Computed values

At the DFT (PBEsol) level, tetragonal MoS₄Sn (P4̄m2, tetragonal) shows a density of states within about 0.2 eV of the Fermi level of 0.797 states/eV per atom.
At the SevenNet-l3i5+D3(BJ) (machine-learned potential) level, a two-dimensional (2D) nanosheet of BrNZr (biaxial in-plane strain ε = -1%) shows an energy relative to the unstrained cell of 2.364 meV/atom and a mean in-plane stress, positive in tension of -1.535 N/m.
At the DFT (PBE) level, tetragonal Ge₅N₈Si (I4̄, tetragonal) (sheared by +2.25% between the [100] and [001] axes) (remark: without LO-TO splitting) shows a highest zone-center phonon frequency of 847 cm-1.
At the MACE-MPA-0 (machine-learned potential) level, t-Te (remark: doubtful: it relaxed to a cell whose proportions differ from the given one's by over 8%) shows a bulk modulus of 42 GPa. Experiment gives Te (P3121) a bulk modulus of 23 GPa (measurement temperature between 1 and 300 K).